Calculated properties

Q: What does HSE give for a N-for-O substitution complexed with a N-for-O substitution in wurtzite ZnO (charge +1, spin 1/2, about C1 symmetry, nucleus: Zn with 3 O at 1.92 to 1.93 Å and 1 N at 2.16 Å, 2.16 Å from the atom with the most spin) (remark: this charge is never the stable one)?
A: The quadrupole coupling constant of ⁶⁷Zn is 43.2 MHz, the asymmetry parameter η is 0.19, the Voronoi spin population of the atom is 0.017 electrons, the integrated s spin density inside the atomic PAW sphere is 0.003 electrons, the integrated p spin density inside the atomic PAW sphere is 0.005 electrons and the d-orbital spin population in the atom's PAW sphere is 0.006 electrons.

Task: estimate the r²SCAN result for an ordered alloy with Y on 1 of 2 Al sites in AlN (P63mc) (wurtzite structure, neutral AlYN2 cell of symmetry P3m1, Y fills whole (0001) planes, in tension along [0001], other stresses relaxed).
Answer: ε_trans along [2-1-10] at ε_axial = +15% -3.6 %, ε_trans along [2-1-10] at ε_axial = +17.5% -3.8 %, ε_trans along [2-1-10] at ε_axial = +20% -3.8 % and ε_trans along [2-1-10] at ε_axial = +22.5% -3.6 %